InGaZnO₄ in the amorphous phase, O atom (bonded to 1 In, 1 Ga and 1 Zn; 2.71 Å from the defect) at interstitial H (charge -1; as H on metal; nearest metals In at 1.8 Å, In at 2.0 Å, Ga at 3.0 Å, Ga at 3.0 Å and In at 3.1 Å) by LAK on r2SCAN geometries (remark: such values missed their lab check; a learned potential made the glass; usually not the lowest form at this charge; includes a lasting rearrangement of the glass; the sign means little, as η is near 1) -> quadrupole coupling C_Q of ¹⁷O 4.31 MHz